Computed values

a single Cu adatom on Cu(110) under 3% of biaxial tension by PBEsol (remark: the same calculation in r2SCAN+rVV10 missed its lab check on metal adatoms) => adsorption energy from the free atom (negative if bound) -3.730 eV
Ir adatom (single) on Ir(111), top layer Ir_3Ag in composition by r2SCAN+rVV10 (remark: this method missed its lab check on metal adatoms; the added element's arrangement is assumed) => adsorption energy from the free atom (negative if bound) -6.034 eV
individual W adatom on a one-atom-thick Ag overlayer lattice-matched to its W(110) substrate by PBEsol (remark: the same calculation in r2SCAN+rVV10 missed its lab check on metal adatoms; the clean slab's structure differs between functionals; the added element's arrangement is assumed) => adsorption energy from the free atom (negative if bound) -3.408 eV
Rh adatom (single) on Rh(111), top layer Rh_3Zn in composition by PBEsol (remark: the same calculation in r2SCAN+rVV10 missed its lab check on metal adatoms; the added element's arrangement is assumed) => adsorption energy from the free atom (negative if bound) -5.104 eV
adsorbed Cu monomer on a pseudomorphic Nb double layer on Mo(110) by PBEsol (remark: the same calculation in r2SCAN+rVV10 missed its lab check on metal adatoms; the added element's arrangement is assumed) => adsorption energy from the free atom (negative if bound) -3.738 eV
one Mo adatom on 0.25 ML S/Co(0001) by r2SCAN+rVV10 (remark: this method missed its lab check on metal adatoms; the added element's arrangement is assumed) => adsorption energy from the free atom (negative if bound) -5.101 eV
one Ru ad-atom on Ru(0001), θ_O = 1/4 by r2SCAN+rVV10 (remark: this method missed its lab check on metal adatoms; the adatom is metastable, as it's lower once it enters or rearranges the surface; the slab's magnetism may be an artefact; the added element's arrangement is assumed) => adsorption energy from the free atom (negative if bound) -4.401 eV
single Rh adatom on F-terminated Si(111) (one F per surface Si atom) by PBEsol (remark: the same calculation in r2SCAN+rVV10 missed its lab check on metal adatoms; it lies within the top layers, so is no ordinary adatom; an idealized termination) => adsorption energy from the free atom (negative if bound) -6.066 eV
Mo monomer on Ta(110) with a quarter of the first-layer atoms replaced by Ru by RPBE (remark: the same calculation in r2SCAN+rVV10 missed its lab check on metal adatoms; the added element's arrangement is assumed) => adsorption energy from the free atom (negative if bound) -4.608 eV
single Sb adatom supported on a MoS$_{2}$ monolayer sheet by HSE06+D3(BJ)//r2SCAN+rVV10 (remark: not checked against measurements) => adsorption energy from the free atom (negative if bound) -0.486 eV